Computed values

We ran r2SCAN molecular dynamics on one impact of a neutral 14.3 eV Xe atom on clean Pt(111) surface (incidence angle 45° from the surface normal, impact parameters 1.61 and 1.20 Å to two top-layer Pt atoms, slab at 0 K, depth measured from the topmost host atom, positive inward) (remark: one trajectory, not a mean) and found that its kinetic energy of the slab (at 1.3 fs) is 0.00 eV, its kinetic energy of the slab (at 16.5 fs) is 0.00 eV, its kinetic energy of the slab (at 30.6 fs) is 0.00 eV, its kinetic energy of the slab (at 44.7 fs) is 0.00 eV, its kinetic energy of the slab (at 59 fs) is 0.01 eV and its kinetic energy of the slab (at 73.9 fs) is 0.19 eV.
We ran r2SCAN molecular dynamics on one impact of a neutral 25 eV Ar atom on clean (-111) surface of monoclinic HfO$_{2}$ (incident along the normal, aimed at a point 0.1 Å from the highest Hf atom, on a line that passes 1.69 Å from O at the top and 0.10 Å from Hf 0.9 Å below the top, slab at 0 K, depths below the host's highest atom, negative above it) (remark: one trajectory, not a mean) and found that its kinetic energy of the slab (at 1.2 fs) is 0.00 eV, its kinetic energy of the slab (at 7.1 fs) is 0.00 eV, its kinetic energy of the slab (at 13 fs) is 0.00 eV, its kinetic energy of the slab (at 19 fs) is 0.03 eV, its kinetic energy of the slab (at 25.2 fs) is 0.40 eV and its kinetic energy of the slab (at 31.1 fs) is 4.18 eV.
When one impact of a neutral 50 eV Ar atom on Cl-terminated Si(100)-(2×1) (one Cl per dimer atom) (incident at 75° from the normal, on a line that passes 1.52 Å from Cl 1.9 Å above the top and 0.90 Å from Cl 1.9 Å above the top, slab at 0 K, depths below the host's highest atom, negative above it) is calculated with r2SCAN molecular dynamics (remark: one trajectory, not a mean), the kinetic energy of the slab (at 0.8 fs) is 0.00 eV, the kinetic energy of the slab (at 5 fs) is 0.00 eV, the kinetic energy of the slab (at 9.2 fs) is 0.00 eV, the kinetic energy of the slab (at 13.4 fs) is 0.00 eV, the kinetic energy of the slab (at 17.6 fs) is 0.00 eV and the kinetic energy of the slab (at 21.7 fs) is 0.00 eV.
When one impact of a neutral 25 eV H atom on clean Cu(111) surface (incidence: normal, aim offset: 0.1 Å from the highest Cu, impact parameters: 0.10 Å (Cu, top) and 1.36 Å (Cu, 2.1 Å below top), slab: 0 K, depth origin: highest host atom (negative = above)) is calculated with r2SCAN molecular dynamics (remark: the pseudopotentials make the closest collision's repulsion too high; one trajectory, not a mean; leaves out the loss to the electrons, which may be larger), the kinetic energy of the slab (at 5.3 fs) is 1.51 eV, the kinetic energy of the slab (at 6.2 fs) is 1.48 eV and the kinetic energy of the slab (at 46.5 fs) is 0.50 eV.